With DFT (PBEsol), we obtain for a neutral Au-on-Sc antisite defect (site 2 of 2) in GaAuSc [P$\bar{6}$m2, #187] (36 atoms per supercell) a density of states within about 0.4 eV of the Fermi level of 0.512 states/eV per atom.
Calculations on a neutral Mg-on-Al antisite defect in AlIr$_{5}$Mg$_{2}$B$_{2}$ [P4/mbm, #127] (40 atoms per supercell) with r²SCAN+SOC yield a density of states within about 0.4 eV of the Fermi level of 0.311 states/eV per atom.